Simulation summary

DFT-LDA gives Ge substituting for Al (site 3 of 4) in ScAlN2 in Pm (1 in 8) (remark: doubtful: it includes the strain energy of another functional's geometry) a substitution energy of 3.68 eV. r2SCAN+D3(BJ) predicts that Cl substituting for Te in Hf3S3Se2Te in P3m1 (1 in 4) has a substitution energy of -1.31 eV. MACE-MPA-0 (machine-learned potential) gives the point defect Hg_Ga in YPd8Ga4 intermetallic in C2/m (substitution level 1/8) a substitution energy of 1.58 eV. HSE06+D3(BJ) predicts that the point defect Te_Se in Ag2Bi2O2SSe in P4mm (substitution level 1/4) has a substitution energy of 0.45 eV. HSE06 hybrid DFT gives Mg substituting for In in InAl5As6 in C2 (1 in 4) (remark: doubtful: it includes the strain energy of another functional's geometry) a substitution energy of 0.66 eV. r2SCAN meta-GGA gives P substituting for O (next to 3 Sn) in Mn2Sn3O8 in C2/m (1 in 16) a substitution energy of 4.63 eV. HSE06 hybrid DFT gives the point defect Ga_Au (site 2 of 3) in Sr2Au4InSn3 intermetallic in C222 (substitution level 1/12) a substitution energy of 0.14 eV. r2SCAN meta-GGA gives the point defect Pb_In in scandium indium hafnium nitride (ScIn2Hf4N7) in C2/m (substitution level 1/4) a substitution energy of 1.69 eV. r2SCAN meta-GGA predicts that the point defect Sn_Bi in CaScBi2 intermetallic in R-3m (substitution level 1/14) has a substitution energy of 0.28 eV. GGA-PBEsol gives the point defect Sn_Ge (12-fold site) in tantalum germanide (Ta8Ge5) in R-3m (substitution level 1/10) a substitution energy of 1.28 eV. r2SCAN+SOC gives Ge substituting for Al in BaMgPdAl in R3m (1 in 8) (remark: doubtful: it includes the strain energy of another functional's geometry) a substitution energy of -0.50 eV. DFT-LDA gives the point defect Ir_Ta in wolframite InTaO4 (substitution level 1/4) (remark: doubtful: it includes the strain energy of another functional's geometry) a substitution energy of 8.83 eV. GGA-PBEsol gives the point defect Na_Cu in 3R-LaCuO2 (substitution level 1/8) a substitution energy of -1.16 eV. r2SCAN meta-GGA gives Se substituting for As (site 7 of 8) in In2GaBAs4 in Pm (1 in 16) (remark: doubtful) a substitution energy of -0.07 eV. r2SCAN meta-GGA predicts that the point defect Te_P in Hg2GeSiP4 in I-4 (substitution level 1/20) (remark: doubtful) has a substitution energy of 1.17 eV. PET-MAD-S 1.6 (machine-learned potential) gives the point defect In_Ga (5-fold site) in Ca2CuGa3Al4 intermetallic in C222 (substitution level 1/9) a substitution energy of 0.63 eV.